Compound & System & Method & Remark & Result \\
\hline
a-InGaZnO₄ & O atom (bonded to 2 In and 1 Ga; 3.34 Å from the defect) at an O vacancy holding one H (charge -1; as H on metal; the missing O was bonded to 3 In and 1 Ga; nearest metals Ga at 2.0 Å, Ga at 2.2 Å, In at 2.3 Å, In at 2.3 Å and In at 2.9 Å) & LAK on r2SCAN geometries & such values missed their lab check; a learned potential made the glass; metals trap two of the electrons, and in HSE06 such forms are almost never as stable as charge +1; includes a lasting rearrangement of the glass & nuclear quadrupole coupling constant C_Q of ¹⁷O 3.76 MHz \\
In-Ga-Zn oxide (amorphous, 10:1:1 metal atomic ratio) & O atom (bonded to 3 In and 1 Zn at 1.95 to 2.43 Å), undefected host, quenched structure no. 3 & r²SCAN & such values missed their lab check; a learned potential made the glass & nuclear quadrupole coupling constant C_Q of ¹⁷O 3.15 MHz; asymmetry parameter η of the electric field gradient tensor 0.77 \\
amorphous indium gallium oxide with an atomic In:Ga ratio of 1:1 & O atom (bonded to 1 In and 2 Ga; 2.47 Å from the defect) at interstitial H (charge +1; as a hydroxyl; nearest metals Ga at 2.4 Å, In at 2.6 Å, Ga at 2.9 Å, In at 3.0 Å and In at 3.2 Å) & r²SCAN & such values missed their lab check; a learned potential made the glass & nuclear quadrupole coupling constant C_Q of ¹⁷O 4.51 MHz; asymmetry parameter η of the electric field gradient tensor 0.13 \\
In-Ga-Zn oxide (amorphous, 1:3:2 metal atomic ratio) & O atom (of a hydroxyl; neighbours Ga at 1.86 Å (which has 4 O), In at 2.13 Å (5 O); H at 0.973 Å; 0.97 Å from the defect) at interstitial H (charge +1; as a hydroxyl; nearest metals Ga at 2.3 Å, Zn at 2.7 Å, In at 2.7 Å, Ga at 2.9 Å and In at 2.9 Å) & LAK on r2SCAN geometries & such values missed their lab check; a learned potential made the glass & nuclear quadrupole coupling constant C_Q of ¹⁷O 7.11 MHz; asymmetry parameter η of the electric field gradient tensor 0.87 \\
amorphous indium zinc oxide with an atomic In:Zn ratio of 1:1 & O atom (bonded to 2 In and 2 Zn; 3.95 Å from the defect) at an O vacancy holding two H (charge +2; as one H on metal and a hydroxyl; the missing O was bonded to 2 In and 1 Zn; nearest metals Zn at 1.9 Å, In at 2.0 Å, In at 2.3 Å, In at 3.2 Å and In at 3.4 Å) & HSE06 on r2SCAN geometries & such values missed their lab check; a learned potential made the glass & nuclear quadrupole coupling constant C_Q of ¹⁷O 2.79 MHz \\
In-Ga-Zn oxide (amorphous, 4:1:1 metal atomic ratio) & O atom (bonded to 1 In and 2 Ga; 2.62 Å from the defect) at an O vacancy holding one H (charge -1; as H on metal; the missing O was bonded to 4 In; nearest metals Ga at 1.7 Å, In at 1.7 Å, In at 1.8 Å, In at 3.2 Å and Zn at 3.6 Å) & HSE06 on r2SCAN geometries & such values missed their lab check; a learned potential made the glass; it may ionize in a larger cell; metals trap two of the electrons, and in HSE06 such forms are almost never as stable as charge +1 & nuclear quadrupole coupling constant C_Q of ¹⁷O 5.51 MHz \\
a-Ga₂O₃ & O atom (bonded to 3 Ga; 3.60 Å from the defect) at interstitial H (charge +1; as a hydroxyl; nearest metals Ga at 2.5 Å, Ga at 2.7 Å, Ga at 2.8 Å, Ga at 2.8 Å and Ga at 2.8 Å) & r²SCAN & such values missed their lab check; a learned potential made the glass & nuclear quadrupole coupling constant C_Q of ¹⁷O 6.13 MHz; asymmetry parameter η of the electric field gradient tensor 0.22 \\
In-Ga-Zn oxide (amorphous, 3:1:2 metal atomic ratio) & O atom (bonded to 2 In, 1 Ga and 1 Zn; 3.04 Å from the defect) at interstitial H (charge -1; as H on metal; nearest metals Zn at 1.8 Å, In at 1.8 Å, Ga at 2.3 Å, Zn at 2.6 Å and In at 3.5 Å) & LAK on r2SCAN geometries & such values missed their lab check; a learned potential made the glass; usually not the lowest form at this charge & nuclear quadrupole coupling constant C_Q of ¹⁷O 2.06 MHz \\
In-Ga-Zn oxide (amorphous, 1:2:1 metal atomic ratio) & O atom (bonded to 1 In and 2 Ga; 3.54 Å from the defect) at an O vacancy holding one H (charge -1; as H on metal; the missing O was bonded to 1 Ga and 3 Zn; nearest metals Zn at 1.7 Å, Zn at 1.8 Å, Zn at 2.3 Å, Ga at 2.8 Å and In at 3.5 Å) & r²SCAN & such values missed their lab check; a learned potential made the glass; metals trap two of the electrons, and in HSE06 such forms are almost never as stable as charge +1 & nuclear quadrupole coupling constant C_Q of ¹⁷O 5.81 MHz; asymmetry parameter η of the electric field gradient tensor 0.34 \\
In-Ga-Zn oxide (amorphous, 2:1:1 metal atomic ratio) & O atom (bonded to 2 In and 2 Zn; 3.41 Å from the defect) at interstitial H (charge -1; as H on metal; nearest metals In at 1.8 Å, In at 2.3 Å, Zn at 2.4 Å, Zn at 3.0 Å and Zn at 3.1 Å) & r²SCAN & such values missed their lab check; a learned potential made the glass; usually not the lowest form at this charge & nuclear quadrupole coupling constant C_Q of ¹⁷O -2.70 MHz; asymmetry parameter η of the electric field gradient tensor 0.56 \\
In-Ga-Zn oxide (amorphous, 2:1:2 metal atomic ratio) & O atom (bonded to 2 In, 1 Ga and 1 Zn; 2.44 Å from the defect) at an O vacancy (charge 0; the missing O was bonded to 2 Ga and 1 Zn; nearest metals Ga at 1.4 Å, Ga at 1.7 Å, Zn at 2.0 Å, Zn at 3.0 Å and In at 3.2 Å) & HSE06 on r2SCAN geometries & such values missed their lab check; a learned potential made the glass & nuclear quadrupole coupling constant C_Q of ¹⁷O -3.99 MHz \\
amorphous indium zinc oxide with an atomic In:Zn ratio of 1:3 & O atom (neighbours Zn at 1.94 Å (which has 3 O), Zn at 1.95 Å (4 O), In at 2.10 Å (6 O), Zn at 2.16 Å (4 O); 2.48 Å from the defect) at interstitial H (charge -1; as H on metal; nearest metals Zn at 1.7 Å, Zn at 1.8 Å, Zn at 2.5 Å, Zn at 2.6 Å and Zn at 3.0 Å) & LAK on r2SCAN geometries & such values missed their lab check; a learned potential made the glass; usually not the lowest form at this charge; includes a lasting rearrangement of the glass & nuclear quadrupole coupling constant C_Q of ¹⁷O 2.64 MHz; asymmetry parameter η of the electric field gradient tensor 0.20 \\
In-Ga-Zn oxide (amorphous, 1:3:6 metal atomic ratio) & O atom (bonded to 1 In and 3 Zn; 2.82 Å from the defect) at interstitial H (charge -1; as a hydroxyl; nearest metals Zn at 2.4 Å, Zn at 2.4 Å, Zn at 2.6 Å, Ga at 2.7 Å and Ga at 2.8 Å) & r²SCAN & such values missed their lab check; a learned potential made the glass; metals trap two of the electrons, and in HSE06 such forms are almost never as stable as charge +1; includes a lasting rearrangement of the glass & nuclear quadrupole coupling constant C_Q of ¹⁷O -3.52 MHz; asymmetry parameter η of the electric field gradient tensor 0.74 \\
a-In₂O₃ & O atom (bonded to 3 In at 2.05 to 2.09 Å) (the higher in coupling of 2 such), undefected host, quenched structure no. 2 & HSE06 on r2SCAN geometries & such values missed their lab check; a learned potential made the glass & nuclear quadrupole coupling constant C_Q of ¹⁷O 6.19 MHz \\
amorphous In-Zn oxide (In:Zn = 5:1) & O atom (bonded to 3 In at 2.04 to 2.10 Å), defect-free, quenched sample 1 & HSE06 on r2SCAN geometries & such values missed their lab check; a learned potential made the glass & nuclear quadrupole coupling constant C_Q of ¹⁷O 5.31 MHz \\
amorphous In-Ga oxide (In:Ga = 2:1) & O atom (bonded to 3 Ga; 3.56 Å from the defect) at an O vacancy (charge 0; the missing O was bonded to 3 In and 1 Ga; nearest metals In at 1.7 Å, In at 2.0 Å, Ga at 2.2 Å, In at 2.7 Å and Ga at 3.3 Å) & LAK on r2SCAN geometries & such values missed their lab check; a learned potential made the glass; includes a lasting rearrangement of the glass & nuclear quadrupole coupling constant C_Q of ¹⁷O 5.34 MHz \\